r²SCAN+D3(BJ)-ATM run on orthorhombic Sc5GaN6 (Pmmm), C-on-N substitution (site 2 of 4), 1 in 24 finished: substitution energy E_sub = 3.8 eV